Computed values

At the SevenNet-l3i5 (machine-learned potential) level, Pd2LaCaAs2 [P-3m1, trigonal] (-2.25% equibiaxial strain in (0001)) shows a volume of 21.8 Å3/atom.